Calculated properties

At the r²SCAN level, an O atom (bonded to 3 Ga; 2.65 Å from the defect) (the higher in coupling of 2 such) at an O vacancy holding one H (charge +1; as H on metal; the missing O was bonded to 3 Ga; nearest metals Ga at 1.9 Å, Ga at 1.9 Å, Ga at 2.2 Å, Ga at 3.2 Å and Ga at 3.4 Å) in amorphous Ga₂O₃ (remark: such values missed their lab check; a learned potential made the glass) shows a nuclear quadrupole coupling constant C_Q of ¹⁷O of 7.20 MHz and a η (EFG) of 0.15.

According to LAK on r²SCAN geometries, an O atom (bonded to 3 In and 1 Zn at 2.03 to 2.19 Å) in amorphous In-Zn oxide (In:Zn = 2:1) (defect-free, quenched sample 6) (remark: such values missed their lab check; a learned potential made the glass) has a nuclear quadrupole coupling constant C_Q of ¹⁷O of 1.12 MHz.

According to r²SCAN with semicore states, an O atom (bonded to 3 In at 2.03 to 2.07 Å) in amorphous In-Ga-Zn oxide (In:Ga:Zn = 3:2:1) (defect-free, quenched sample 4) (remark: such values missed their lab check; a learned potential made the glass) has a nuclear quadrupole coupling constant C_Q of ¹⁷O of 5.51 MHz.

At the r²SCAN with semicore states level, an O atom (bonded to 2 In and 1 Ga at 1.88 to 2.14 Å) in amorphous In-Ga-Zn-O (In:Ga:Zn = 2:3:1) (defect-free, melt-quenched sample 5) (remark: such values missed their lab check; a learned potential made the glass) shows a nuclear quadrupole coupling constant C_Q of ¹⁷O of 5.27 MHz.

At the LAK on r²SCAN geometries level, an O atom (bonded to 1 In and 3 Zn at 1.89 to 2.21 Å) in amorphous InGaZnO4 (cooled at 3 K/ps) (defect-free, quenched sample 6) (remark: such values missed their lab check; a learned potential made the glass) shows a nuclear quadrupole coupling constant C_Q of ¹⁷O of -1.59 MHz.

According to r²SCAN, an O atom (bonded to 1 In and 2 Ga; 2.91 Å from the defect) at interstitial H (charge +1; as a hydroxyl; nearest metals Ga at 2.3 Å, Ga at 2.4 Å, Ga at 2.7 Å, Ga at 3.0 Å and Ga at 3.0 Å) in amorphous In-Ga-Zn-O (In:Ga:Zn = 1:4:1) (remark: such values missed their lab check; a learned potential made the glass) has a nuclear quadrupole coupling constant C_Q of ¹⁷O of 5.40 MHz and a η (EFG) of 0.33.

According to r²SCAN, an O atom (bonded to 3 Ga; 3.27 Å from the defect) at an O vacancy holding one H (charge +1; as H on metal; the missing O was bonded to 1 In and 2 Ga; nearest metals Ga at 1.7 Å, Ga at 1.8 Å, In at 2.6 Å, Ga at 3.3 Å and In at 3.7 Å) in amorphous In-Ga oxide (In:Ga = 1:5) (remark: such values missed their lab check; a learned potential made the glass) has a nuclear quadrupole coupling constant C_Q of ¹⁷O of 5.53 MHz and a η (EFG) of 0.18.

According to r²SCAN with semicore states, an O atom (bonded to 3 Ga and 1 Zn at 1.84 to 2.37 Å) in amorphous gallium zinc oxide with an atomic Ga:Zn ratio of 2:1 (defect-free, melt-quenched sample 3) (remark: such values missed their lab check; a learned potential made the glass) has a nuclear quadrupole coupling constant C_Q of ¹⁷O of 5.04 MHz.

At the LAK on r²SCAN geometries level, an O atom (bonded to 3 In and 1 Ga; 3.96 Å from the defect) at interstitial H (charge +1; as a hydroxyl; nearest metals Ga at 2.4 Å, In at 2.6 Å, Ga at 2.8 Å, Ga at 2.9 Å and In at 3.0 Å) in amorphous indium gallium oxide with an atomic In:Ga ratio of 2:1 (remark: such values missed their lab check; a learned potential made the glass; the sign means little, as η is near 1) shows a nuclear quadrupole coupling constant C_Q of ¹⁷O of -1.87 MHz.

According to HSE06 on r²SCAN geometries, an O atom (bonded to 2 In and 2 Zn; to 2 In and 1 Zn without the defect; 3.90 Å from the defect) at interstitial H (charge -1; as H on metal; nearest metals Zn at 1.6 Å, In at 1.8 Å, Zn at 2.3 Å, Zn at 3.3 Å and In at 3.4 Å) in amorphous In-Zn oxide (In:Zn = 1:2) (remark: such values missed their lab check; a learned potential made the glass; usually not the lowest form at this charge) has a nuclear quadrupole coupling constant C_Q of ¹⁷O of 3.24 MHz.

At the LAK on r²SCAN geometries level, an O atom (bonded to 2 In, 1 Ga and 1 Zn; to 2 In and 1 Ga without the defect; 2.66 Å from the defect) at interstitial H (charge -1; as H on metal; nearest metals Zn at 1.7 Å, Ga at 1.9 Å, Zn at 2.4 Å, Ga at 2.5 Å and In at 3.4 Å) in amorphous In-Ga-Zn oxide (In:Ga:Zn = 1:2:1) (remark: such values missed their lab check; a learned potential made the glass; usually not the lowest form at this charge) shows a nuclear quadrupole coupling constant C_Q of ¹⁷O of 4.05 MHz.

According to LAK on r²SCAN geometries, an O atom (bonded to 3 Ga at 1.83 to 1.93 Å) in amorphous gallium zinc oxide with an atomic Ga:Zn ratio of 5:1 (defect-free, melt-quenched sample 3) (remark: such values missed their lab check; a learned potential made the glass) has a nuclear quadrupole coupling constant C_Q of ¹⁷O of 5.25 MHz.